Computed values

According to HSE06, the (010) face of monoclinic InGaP2 (Cm) (8.0 Å film) has a surface energy γ of 0.71 J m-2. According to HSE06, the (001) face of orthorhombic LaY4P5 (Immm) (10.0 Å film) (remark: doubtful: it includes the strain energy of another functional's geometry) has a surface energy γ of 1.61 J m-2. At the HSEsol level, the (101) face of tetragonal Lu2BiO2 (I4/mmm) (3.6 Å film) (remark: doubtful: it includes the strain energy of another functional's geometry) shows a surface energy γ of 0.96 J m-2. According to PET-OMAD-S (machine-learned potential), the (11-20) face of rhombohedral Ti4TaRu3Cu2 (R3m) (8.7 Å film) has a surface energy γ of 1.96 J m-2. According to GGA-PBEsol, the (100) face of tetragonal InSnBi (I4mm) (3.6 Å film) has a surface energy γ of 0.45 J m-2. At the GGA-PBEsol level, the (100) face of monoclinic HfTa2Nb2C5 (C2/m) (10.6 Å film) shows a surface energy γ of 2.61 J m-2. At the r²SCAN level, the (110) face of tetragonal Sr4CaTe5 (I4/mmm) (13.1 Å film) shows a surface energy γ of 0.32 J m-2. According to PET-MAD-S 1.6 (machine-learned potential), the (101) face of tetragonal Hf5AlPb2 (I4/mcm) (4.9 Å film) has a surface energy γ of 1.49 J m-2. According to r²SCAN, the (010) surface of RbKN4 (C2/m) (4.4 Å film) has a surface energy γ of 0.31 J m-2. At the r²SCAN level, the (111) face of cubic Ta2Co6B (Fm-3m) (16.9 Å film) (remark: doubtful) shows a surface energy γ of 2.60 J m-2. According to HSE06, the (110) face of orthorhombic Fr2Se3 (Cmc21) (13.0 Å film) has a surface energy γ of 0.10 J m-2. At the HISS level, the (100) surface of LaPt2Zn2 (I4/mmm) (6.0 Å film) (remark: doubtful: it includes the strain energy of another functional's geometry) shows a surface energy γ of 1.24 J m-2. At the LDA level, the (110) surface of CaZn (Pm-3m) (10.2 Å film) (remark: doubtful: it includes the strain energy of another functional's geometry) shows a surface energy γ of 0.78 J m-2. According to MACE-MPA-0 (machine-learned potential), the (100) surface of PrCoGe3 (I4mm) (6.4 Å film) has a surface energy γ of 1.06 J m-2. At the mBEEF level, the (100) surface of ZrSnS4 (P21) (18.7 Å film) (remark: doubtful: it includes the strain energy of another functional's geometry) shows a surface energy γ of 0.33 J m-2. At the GGA-PBEsol level, the (001) surface of Co4CuSe8 (F-43m) (9.8 Å film) shows a surface energy γ of 0.45 J m-2.